{"formula": "Yb-doped layered hexagonal GaN (4.17% of cation sites, layers held flat)", "case": "0 GPa, Ga46Yb2N48 quasirandom supercell, single configuration", "xc": "r2SCAN+rVV10", "remark": "not checked against measurements", "relative energy (wurtzite phase = 0) [meV per formula unit]": 454.2}
{"formula": "layered hexagonal (held flat) Zn0.67Mg0.33O with Sr on 8.33% of the cation sites", "case": "stress-free, one quasi-random Zn28Mg16Sr4O48 cell", "xc": "PBEsol", "remark": "not checked against measurements", "relative energy (wurtzite phase = 0) [meV per formula unit]": 69.8}
{"formula": "rock salt Al0.83Sc0.17N with Gd on 8.33% of the cation sites", "case": "stress-free, one quasi-random Al36Sc8Gd4N48 cell", "xc": "LDA", "remark": "the same calculation in r2SCAN+rVV10 missed its lab check", "relative energy (wurtzite phase = 0) [meV per formula unit]": 162.3}
{"formula": "rock salt AlN with Gd on 25% of the cation sites", "case": "stress-free, one quasi-random Al36Gd12N48 cell", "xc": "LDA", "remark": "the same calculation in r2SCAN+rVV10 missed its lab check", "relative energy (wurtzite phase = 0) [meV per formula unit]": 309.7}
{"formula": "rock salt AlN with Lu on 33.3% of the cation sites", "case": "stress-free, one quasi-random Al32Lu16N48 cell", "xc": "r2SCAN", "remark": "the same calculation in r2SCAN+rVV10 missed its lab check", "relative energy (wurtzite phase = 0) [meV per formula unit]": 297.7}
{"formula": "rs-Al0.67Sc0.33N with 2.08 cation% B", "case": "0 GPa, Al31Sc16BN48 quasirandom supercell, single configuration", "xc": "HSE06 on r2SCAN+rVV10 geometries", "remark": "the same calculation in r2SCAN+rVV10 missed its lab check", "relative energy (wurtzite phase = 0) [meV per formula unit]": 119.3}
{"formula": "layered hexagonal (held flat) Ga0.75Sc0.25N with Al on 16.7% of the cation sites", "case": "stress-free, one quasi-random Ga28Sc12Al8N48 cell", "xc": "r2SCAN", "remark": "not checked against measurements", "relative energy (wurtzite phase = 0) [meV per formula unit]": 248.1}
{"formula": "rock salt AlN with B on 16.7% of the cation sites", "case": "stress-free, one quasi-random Al40B8N48 cell", "xc": "HSE06 on r2SCAN+rVV10 geometries", "remark": "the same calculation in r2SCAN+rVV10 missed its lab check", "relative energy (wurtzite phase = 0) [meV per formula unit]": 387.6}
{"formula": "ZB Al0.67Sc0.33N containing 8.33% gallium (cation basis)", "case": "0 GPa, Al28Sc16Ga4N48 quasirandom supercell, single configuration", "xc": "LDA", "remark": "not checked against measurements", "relative energy (wurtzite phase = 0) [meV per formula unit]": 94.6}
{"formula": "rock salt ZnO with Mg on 58.3% of the cation sites", "case": "stress-free, one quasi-random Mg28Zn20O48 cell", "xc": "r2SCAN", "remark": "the same calculation in r2SCAN+rVV10 missed its lab check", "relative energy (wurtzite phase = 0) [meV per formula unit]": -43.5}
{"formula": "layered hexagonal GaN, held flat, with Si substituted on 12.5% of cation sites and 4.17% of cation sites left vacant for charge compensation", "case": "0 GPa, Ga40Si6N48 quasirandom supercell, single configuration", "xc": "PBEsol", "remark": "not checked against measurements", "relative energy (wurtzite phase = 0) [meV per formula unit]": 408.9}
{"formula": "AlN, layered hexagonal, buckling suppressed by constraint, cation-site dopants Mg (33.3%) and Ta (16.7%)", "case": "0 GPa, Al24Mg16Ta8N48 quasirandom supercell, single configuration", "xc": "r2SCAN", "remark": "not checked against measurements", "relative energy (wurtzite phase = 0) [meV per formula unit]": -1.0}
{"formula": "Zn/Ti co-doped rocksalt GaN with 25% Zn and 25% Ti on the cation sites", "case": "0 GPa, Ga24Zn12Ti12N48 quasirandom supercell, single configuration", "xc": "PBEsol", "remark": "the same calculation in r2SCAN+rVV10 missed its lab check", "relative energy (wurtzite phase = 0) [meV per formula unit]": 429.5}
{"formula": "ZB GaN containing 25% indium (cation basis)", "case": "0 GPa, Ga36In12N48 quasirandom supercell, single configuration", "xc": "r2SCAN+rVV10", "remark": "not checked against measurements", "relative energy (wurtzite phase = 0) [meV per formula unit]": 19.2}
{"formula": "AlN, layered hexagonal, buckling suppressed by constraint, cation-site dopants Mg (12.5%) and Si (12.5%)", "case": "0 GPa, Al36Mg6Si6N48 quasirandom supercell, single configuration", "xc": "LDA", "remark": "not checked against measurements", "relative energy (wurtzite phase = 0) [meV per formula unit]": 179.8}
{"formula": "B-doped layered hexagonal Ga0.75Sc0.25N (4.17% of cation sites, layers held flat)", "case": "0 GPa, Ga34Sc12B2N48 quasirandom supercell, single configuration", "xc": "PBEsol", "remark": "not checked against measurements", "relative energy (wurtzite phase = 0) [meV per formula unit]": 238.9}
{"formula": "AlN, layered hexagonal, buckling suppressed by constraint, cation-site dopants Mg (8.33%) and Si (8.33%)", "case": "0 GPa, Al40Mg4Si4N48 quasirandom supercell, single configuration", "xc": "LDA", "remark": "not checked against measurements", "relative energy (wurtzite phase = 0) [meV per formula unit]": 172.0}
{"formula": "rs-Al0.67Sc0.33N with 33.3 cation% Ga", "case": "0 GPa, Sc16Al16Ga16N48 quasirandom supercell, single configuration", "xc": "r2SCAN", "remark": "the same calculation in r2SCAN+rVV10 missed its lab check", "relative energy (wurtzite phase = 0) [meV per formula unit]": 289.4}
{"formula": "zinc blende AlN with B on 25% of the cation sites", "case": "stress-free, one quasi-random Al36B12N48 cell", "xc": "r2SCAN+rVV10", "remark": "not checked against measurements", "relative energy (wurtzite phase = 0) [meV per formula unit]": 43.8}
{"formula": "ZB AlN containing 33.3% scandium (cation basis)", "case": "0 GPa, Al32Sc16N48 quasirandom supercell, single configuration", "xc": "HSE06 on r2SCAN+rVV10 geometries", "remark": "not checked against measurements", "relative energy (wurtzite phase = 0) [meV per formula unit]": 122.6}
{"formula": "layered hexagonal (held flat) AlN with Sc on 25% of the cation sites, with the dopants filling whole columns along c", "case": "stress-free, Al36Sc12N48 cell", "xc": "HSE06 on r2SCAN+rVV10 geometries", "remark": "not checked against measurements", "relative energy (wurtzite phase = 0) [meV per formula unit]": 132.9}
{"formula": "ZB Al0.83Sc0.17N containing 2.08% gadolinium (cation basis)", "case": "0 GPa, Al39Sc8GdN48 quasirandom supercell, single configuration", "xc": "r2SCAN", "remark": "not checked against measurements", "relative energy (wurtzite phase = 0) [meV per formula unit]": 75.3}
{"formula": "rs-Al0.67Sc0.33N with 2.08 cation% La", "case": "0 GPa, Al31Sc16LaN48 quasirandom supercell, single configuration", "xc": "LDA", "remark": "the same calculation in r2SCAN+rVV10 missed its lab check", "relative energy (wurtzite phase = 0) [meV per formula unit]": 62.5}
{"formula": "La-doped layered hexagonal Ga0.75Sc0.25N (12.5% of cation sites, layers held flat)", "case": "0 GPa, Ga30Sc12La6N48 quasirandom supercell, single configuration", "xc": "r2SCAN", "remark": "not checked against measurements", "relative energy (wurtzite phase = 0) [meV per formula unit]": 238.1}